Calculated properties

HISS gives an Al-N3 dangling bond near the polar Al₀.₂₅Ga₀.₇₅N/Si₃N₄ interfaces (0.7 Å into the Al0.25Ga0.75N from interface 1, the metal face, (0001), of Al0.25Ga0.75N against Si3N4, total charge 0, reaction: Al• + H2 → Al-H + H) (remark: one path at one site in one model; the H2 is bound to the site; the released atom ends up bonded, not free; not checked against measurements) a forward barrier of 0.49 eV, a reverse barrier of 1.37 eV and a reaction energy (final less initial state) of -0.88 eV.

DFT-r2SCAN gives a threefold-coordinated Si atom with one dangling bond and three O neighbours, near the interface between SiO₂ and Si₀.₇₅Ge₀.₂₅(110) strained to the Si lattice (4.3 Å into the amorphous SiO2 from interface 2, total charge 0, reaction: Si• + H2O → Si-OH + H) (remark: one path at one site in one model; an end point may not be fully relaxed; not checked against measurements) a forward barrier of 0.14 eV, a reverse barrier of 0.76 eV and a reaction energy (final less initial state) of -0.62 eV.

LC-ωPBE gives a three-coordinated Si dangling-bond site (all three neighbours O) near the interface of SiO₂ on a Si(110) substrate, interface model 2 (3.5 Å into the amorphous SiO2 from interface 1, total charge 0, reaction: Si• + H2 → Si-H + H) (remark: one path at one site in one model; the same calculation in HSE06 missed its lab check) a forward barrier of 0.70 eV, a reverse barrier of 0.36 eV and a reaction energy (final less initial state) of 0.34 eV.

DFT-HSE06 gives oxygen vacancy near the a-Al₂O₃/a-InGaZn₄O₇ interface (6.7 Å into the amorphous InGaZn4O7 from interface 2, total charge 0, reaction: the O vacancy + H2 → 2 H on its cations) (remark: one path at one site in one model; not checked against measurements) a forward barrier of 0.82 eV.

RPBE gives a three-coordinated Si dangling-bond site (neighbours: two Si, one O) near the interface of La-doped HfO₂/SiO₂ on a Si(001) substrate (0.4 Å into the Si from interface 4, the lower (001) face of Si against SiO2, total charge 0, reaction: Si• + H2 → Si-H + H) (remark: one path at one site in one model; the released atom ends up bonded, not free; the same calculation in HSE06 missed its lab check) a forward barrier of 1.18 eV, a reverse barrier of 1.27 eV and a reaction energy (final less initial state) of -0.09 eV.

RPBE predicts that three-coordinated Si defect (2 × N, 1 × O neighbors) near the interface of Si(001) with Si₂N₂O (3.4 Å into the amorphous Si2N2O from interface 2, total charge 0, reaction: Si• + H2 → Si-H + H) (remark: one path at one site in one model; the released atom ends up bonded, not free; not checked against measurements) has a forward barrier of 0.91 eV.

DFT-HSE06 predicts that a regular Al-O bond near the interface of Al2O3 on As-terminated In0.5Ga0.5As(001) (1.0 Å into the amorphous Al2O3 from interface 1, the upper As-terminated (001) face of In0.5Ga0.5As against Al2O3, total charge 0, reaction: Al-O + H2O → Al-OH + H-O) (remark: one path at one site in one model; the bonds that change differ from those named; the reactants have a lower arrangement; not checked against measurements) has a forward barrier of 1.00 eV and a reaction energy (final less initial state) of -1.69 eV.

DFT-r2SCAN predicts that an O vacancy near the interface of orthorhombic HfO2(100) on amorphous SiO2 (0.7 Å into the orthorhombic HfO2 from interface 1, total charge +1, reaction: H in the O vacancy → the vacancy + H on a nearby anion) (remark: one path at one site in one model; not checked against measurements) has a forward barrier of 3.20 eV, a reverse barrier of 0.36 eV and a reaction energy (final less initial state) of 2.84 eV.

HISS gives a regular Ga-O bond near the interface of amorphous Al2O3 on amorphous InGaZnO4 (2.3 Å into the amorphous InGaZnO4 from interface 1, total charge 0, reaction: among the atoms of Ga-O + HF, a step that breaks Ga-O and O-H and forms O-H) (remark: one path at one site in one model; a more direct path may be much lower; not checked against measurements) a forward barrier of 0.41 eV and a reverse barrier of 0.75 eV.

RPBE gives an unsaturated bond on a Ge atom bonded to three other Ge atoms, close to the interface of GeO₂ on Ge(001) (0.9 Å into the Ge from interface 1, total charge 0, reaction: Ge-H + H′2 → Ge-H′ + HH′) (remark: one path at one site in one model; not checked against measurements) a forward barrier of 2.72 eV, a reverse barrier of 2.86 eV and a reaction energy (final less initial state) of -0.13 eV.

r2SCAN+rVV10 predicts that a Ga dangling bond (backed by three N) near the interface of Al2O3 on Al0.25Ga0.75N(0001) (0.9 Å into the Al0.25Ga0.75N from interface 1, the Ga face, (0001), of Al0.25Ga0.75N against Al2O3, total charge 0, reaction: Ga• + HF → Ga-F + H) (remark: one path at one site in one model; the released atom ends up bonded, not free; the reactants have a lower arrangement; not checked against measurements) has a forward barrier of 0.77 eV and a reaction energy (final less initial state) of 0.15 eV.

DFT-r2SCAN predicts that an unsaturated bond on a Ga atom bonded to three N atoms, close to the interface of Si₃N₄ on the polar faces of GaN (0.6 Å into the GaN from interface 1, the Ga face, (0001), of GaN against Si3N4, total charge 0, reaction: Ga-H + HF → Ga-F + H2) (remark: one path at one site in one model; a doubtful saddle; no saddle lies above both ends; not checked against measurements) has a forward barrier of 0.00 eV and a reverse barrier of 0.89 eV.

DFT-r2SCAN predicts that a regular O atom near the interface of amorphous SiO2 on amorphous InGaZnO4 (1.6 Å into the amorphous SiO2 from interface 1, total charge +1, reaction: O-H → H on another O, sought towards the channel's middle) (remark: one path at one site in one model; not checked against measurements) has a forward barrier of 0.19 eV, a reverse barrier of 0.56 eV and a reaction energy (final less initial state) of -0.37 eV.

HISS predicts that a Ge_2Si≡Ge• centre near the interface of SiO₂ on relaxed Si₀.₂₅Ge₀.₇₅(001) (0.5 Å into the Si0.25Ge0.75 from interface 2, total charge +1, reaction: Ge-H + H in a bond of the channel → bare Ge + H2) (remark: one path at one site in one model; the same calculation in HSE06 missed its lab check) has a forward barrier of 1.67 eV, a reverse barrier of 0.87 eV and a reaction energy (final less initial state) of 0.79 eV.

DFT-r2SCAN gives near-interface Si dangling bond (back bonds: 2 Si, 1 O) in HfO₂ on Si(001) (0.6 Å into the Si from interface 2, the lower (001) face of Si against HfO2, total charge +1, reaction: Si-H + H on an anion → bare Si + H2) (remark: one path at one site in one model; the reactants have a lower arrangement; the same calculation in HSE06 missed its lab check) a forward barrier of 1.50 eV and a reaction energy (final less initial state) of 1.45 eV.

DFT-HSE06 predicts that oxygen vacancy near the a-HfO₂/a-InGa₃Zn₂O₈ interface (2.5 Å into the amorphous InGa3Zn2O8 from interface 1, total charge +1, reaction: H in the O vacancy → the vacancy + H on a nearby anion) (remark: one path at one site in one model; not checked against measurements) has a forward barrier of 0.78 eV, a reverse barrier of 0.82 eV and a reaction energy (final less initial state) of -0.04 eV.

DFT-r2SCAN gives a threefold-coordinated Ga with a dangling bond, bonded to two As and one O, near the interface of Al₂O₃ on the Ga-terminated GaAs(001) surface (0.8 Å into the GaAs from interface 1, the upper cation-terminated (001) face of GaAs against Al2O3, total charge +1, reaction: Ga-H + H on an anion → bare Ga + H2) (remark: one path at one site in one model; not checked against measurements) a forward barrier of 0.68 eV, a reverse barrier of 0.07 eV and a reaction energy (final less initial state) of 0.61 eV.

HISS predicts that oxygen vacancy near the a-Al₂O₃/a-In₃GaZn₂O₈ interface (2.2 Å into the amorphous Al2O3 from interface 1, total charge +2, reaction: H in the O vacancy + H on a nearby anion → the vacancy + H2) (remark: one path at one site in one model; the reactants have a lower arrangement; not checked against measurements) has a forward barrier of 1.00 eV and a reaction energy (final less initial state) of 0.75 eV.

LC-ωPBE predicts that an N DB with three Ga back bonds near the SiO₂/(11̄00) GaN interface (0.7 Å into the GaN from interface 2, total charge 0, reaction: N• + H2 → N-H + H) (remark: one path at one site in one model; not checked against measurements) has a forward barrier of 0.30 eV, a reverse barrier of 0.83 eV and a reaction energy (final less initial state) of -0.53 eV.

DFT-HSE06 gives an O vacancy near the interface of amorphous Al2O3 on β-Ga2O3(-201) (1.1 Å into the amorphous Al2O3 from interface 1, total charge 0, reaction: the O vacancy + H2 → 2 H on its cations) (remark: one path at one site in one model; not checked against measurements) a forward barrier of 0.41 eV, a reverse barrier of 2.56 eV and a reaction energy (final less initial state) of -2.16 eV.

HISS gives near-interface Si dangling bond (back bonds: 2 Si, 1 O) in Al₂O₃ on Si(001) (0.6 Å into the Si from interface 1, the upper (001) face of Si against Al2O3, total charge 0, reaction: Si-H + H′2 → Si-H′ + HH′) (remark: one path at one site in one model; the same calculation in HSE06 missed its lab check) a forward barrier of 2.29 eV, a reverse barrier of 2.29 eV and a reaction energy (final less initial state) of 0.00 eV.

DFT-HSE06 gives an O vacancy near the interface of amorphous HfO2 on amorphous In3GaZn2O8 (6.3 Å into the amorphous In3GaZn2O8 from interface 2, total charge 0, reaction: the O vacancy + H2 → 2 H on its cations) (remark: one path at one site in one model; may include a change elsewhere in the stack; not checked against measurements) a forward barrier of 0.72 eV, a reverse barrier of 1.08 eV and a reaction energy (final less initial state) of -0.36 eV.

RPBE gives a vacant O site near the amorphous SiO₂/monolayer MoS₂ interface (2.5 Å into the amorphous SiO2 from interface 1, total charge 0, reaction: among the atoms of Si-Si + a free H atom, a step that breaks S-H and Si-Si and forms Si-O and Si-H) (remark: one path at one site in one model; a more direct path may be much lower; the start was held apart, and is no minimum; may include a change elsewhere in the stack; more than one step, with one saddle converged; not checked against measurements) a forward barrier of 0.31 eV.

RPBE gives a regular Zn-O bond near the interface of amorphous Al2O3 on amorphous InGa3Zn2O8 (1.6 Å into the amorphous InGa3Zn2O8 from interface 1, total charge 0, reaction: Zn-O + H2 → Zn-H + H-O) (remark: one path at one site in one model; not checked against measurements) a forward barrier of 0.41 eV, a reverse barrier of 0.13 eV and a reaction energy (final less initial state) of 0.28 eV.

LC-ωPBE predicts that a Ga dangling bond (backed by three N) near the interface of SiO2 on the polar faces of Al0.25Ga0.75N (0.6 Å into the Al0.25Ga0.75N from interface 1, the metal face, (0001), of Al0.25Ga0.75N against SiO2, total charge 0, reaction: Ga• + HF → Ga-F + H) (remark: one path at one site in one model; the released atom ends up bonded, not free; an end point may not be fully relaxed; the start is hardly a minimum; more than one step, with one saddle converged; no saddle lies above both ends; not checked against measurements) has a forward barrier of 0.00 eV.

RPBE gives host Zn-O bond close to the interface of an amorphous HfO₂ film on amorphous InGaZn₄O₇ (1.9 Å into the amorphous InGaZn4O7 from interface 2, total charge 0, reaction: among the atoms of Zn-O + HF, a step that breaks Zn-O, Zn-F, O-Hf, Hf-O and O-H and forms Zn-F, O-Hf, O-H and Hf-O) (remark: one path at one site in one model; a more direct path may be much lower; may include a change elsewhere in the stack; an end point may not be fully relaxed; not checked against measurements) a forward barrier of 1.12 eV and a reverse barrier of 0.74 eV.

DFT-HSE06 predicts that oxygen vacancy near the a-HfO₂/a-In₂O₃ interface (1.3 Å into the amorphous In2O3 from interface 1, total charge +1, reaction: H in the O vacancy → the vacancy + H on a nearby anion) (remark: one path at one site in one model; may include a change elsewhere in the stack; not checked against measurements) has a forward barrier of 1.47 eV.

r2SCAN+rVV10 predicts that a regular Al-O bond near the interface of amorphous HfO2 on amorphous Al2O3 (0.3 Å into the amorphous Al2O3 from interface 2, total charge 0, reaction: Al-O + H2O → Al-OH + H-O) (remark: one path at one site in one model; not checked against measurements) has a forward barrier of 0.91 eV, a reverse barrier of 0.08 eV and a reaction energy (final less initial state) of 0.83 eV.

LC-ωPBE gives a Si dangling bond (three C back-bonds) near the nitrided SiO₂/4H-SiC(0001) and (000-1) interfaces (0.7 Å into the 4H-SiC from interface 1, the Si face, (0001), of 4H-SiC against nitrided SiO2, total charge 0, reaction: Si• + HF → Si-F + H) (remark: one path at one site in one model; the reactants have a lower arrangement; not checked against measurements) a forward barrier of 0.98 eV.

HISS gives a Si3≡C• dangling bond near the Al₂O₃/4H-SiC(0001) interface (0.9 Å into the 4H-SiC from interface 2, the C face, (000-1), of 4H-SiC against Al2O3, total charge 0, reaction: C• + H2 → C-H + H) (remark: one path at one site in one model; the released atom ends up bonded, not free; the same calculation in HSE06 missed its lab check) a forward barrier of 0.10 eV.

DFT-r2SCAN predicts that non-defect O atom near the interface of a-InGaZnO₄ with an a-HfO₂ overlayer (4.1 Å into the amorphous InGaZnO4 from interface 2, total charge +1, reaction: O-H → H on another O, sought towards the channel's middle) (remark: one path at one site in one model; not checked against measurements) has a forward barrier of 0.73 eV.